First-principles data

crystal  space group  system  method  result  lab value
Bi2Te3  -  sheet, two layers, turned 180°, Te over Te  rSCAN  EA 4.28 eV  -
cubic CaCl₂  Fm3̄m, cubic  -  revPBE  theoretical band gap E_g 5.05 eV  CaCl2 (Pnnm): band gap 10.5 eV (single crystal, XPS and quantum yield)